| Formula | Symmetry | System | Method | Remark | Result | experimental value |
|---|---|---|---|---|---|---|
| tetragonal Cd1 Ga1 Pt2 | P4/mmm, no. 123 | - | HISS+SOC | - | calculated band gap 0.00 eV | - |
| In5N2AsSb2 | Cm | - | LDA | - | volume 23.7 Å³/atom | - |
| cubic Ga2 O3 | Ia3̄, no. 206 | - | r²SCAN | - | static dielectric constant 12.4 | Ga2 O3 (β, monoclinic, C2/m): static permittivity 10 |
| LaLu2Zn | P4mm | - | HSE06 | - | calculated band gap 0.00 eV | - |
| Mo3SSe4Te | Cm | - | r2SCAN+D3(BJ) | without LO-TO splitting | highest zone-center phonon frequency 400 cm-1 | - |
| rhombohedral Se2 Te5 Zn7 | R3m, no. 160 | - | rVV10 | - | calculated band gap 0.38 eV | - |
| PtO2 | P63mc | -1% biaxial strain in the (0001) plane | r2SCAN+D3(BJ) | - | volume 11.6 Å³/atom | - |
| monoclinic Cd1 Hg3 Se3 Te1 | Cm, no. 8 | - | Stillinger-Weber (force field) | - | transverse speed of sound in a polycrystal 1.609 km/s; elastic Debye temperature 173.9 K | - |
| trigonal Ni1 Se2 | P3̄m1, no. 164 | - | rSCAN | - | density of states within about 0.2 eV of the Fermi level 0.436 states/eV per atom; mean Fermi velocity 4.820 10⁵ m/s | - |
| hexagonal Au1 Ba1 Mg1 | P6̄m2, no. 187 | - | SG4 | - | formation energy -0.42 eV/atom | - |
| rock-salt MgSe | - | - | PBEsol | - | volume 20.2 Å³/atom | - |
| tetragonal Mg1 Ru2 W1 | P4/mmm, no. 123 | - | r²SCAN | - | phonon-limited resistivity at 300 K 15.3 μΩ cm | - |
| Cu3PSe4 | P-43m | -0.5% biaxial strain in the (001) plane | r²SCAN | - | density of states within about 0.2 eV of the Fermi level 0.318 states/eV per atom; energy relative to the unstrained cell 0.226 meV/atom; mean in-plane stress, positive in tension -0.384 GPa | - |
| rhombohedral S1 Se2 Sn5 Te2 | R3m, no. 160 | - | r²SCAN | doubtful: the gap is so narrow that the bands may be inverted | mean electron effective mass 0.16 m_e | - |
| HfSn2S4Se2 | Cm | +1.2% biaxial strain in the (001) plane | PBEsol0 | - | calculated smallest direct gap 2.117 eV | - |
| tetragonal La1 Na1 O4 Sn1 | P4/nmm, no. 129 | - | SOGGA11 | doubtful: it includes the strain energy of another functional's geometry | formation energy -1.88 eV/atom | - |
| monoclinic At3 Ca5 P3 Sr1 | Cm, no. 8 | at p = 1.5 GPa | r²SCAN | - | lowest optical phonon at the zone centre (negative if imaginary) 54.34 cm⁻¹; mean electronic relative permittivity 5.807; long-wavelength refractive index (mean over directions) 2.410 | - |
| hexagonal H1 S1 Y1 | P6₃/mmc, no. 194 | -1% equibiaxial strain in (112̄0) | r²SCAN | - | calculated smallest direct gap 2.428 eV | - |
| cubic Ag3 Pd1 | Pm3̄m, no. 221 | - | PET-OMAD-S (machine-learned potential) | - | lowest optical phonon at the zone centre (negative if imaginary) 125.2 cm⁻¹ | - |
| rhombohedral F6 Hf1 Mn1 | R3̄, no. 148 | - | WC | doubtful | mean electron effective mass 2.06 m_e | - |
| trigonal Be1 Cd1 S1 Se1 | P3m1, no. 156 | - | r²SCAN | - | lowest optical phonon at the zone centre (negative if imaginary) 21.09 cm⁻¹ | - |
| NaPtPS4 | I4/mcm | at 1 GPa | r²SCAN | - | volume 22.7 Å³/atom | - |
| orthorhombic As1 B4 P1 Sb2 | Amm2, no. 38 | - | mBJ | - | hole mass (harmonic mean over directions) 0.257 m_e | - |
| tetragonal Co2 Ni1 W1 | P4/mmm, no. 123 | - | MACE-MPA-0 (machine-learned potential) | - | lowest optical phonon at the zone centre (negative if imaginary) 131.5 cm⁻¹ | - |